With r2SCAN, we obtain for BaGaF6 (R-3m) a Ba 5d contribution to N(E$_{F}$) in states per eV per Ba atom of 0.010, a Ga 4s contribution to N(E$_{F}$) in states per eV per Ga atom of 0.00, a Ga 4p contribution to N(E$_{F}$) in states per eV per Ga atom of 0.006 and a F 2p contribution to N(E$_{F}$) in states per eV per F atom of 0.75.